DFT results

With HSE06, we obtain for the (100) facet of PdZn3 (I4/mmm) (thickness t = 9.4 Å) (remark: doubtful) a DOS within ~0.2 eV of E_F of 0.205 states/eV per atom.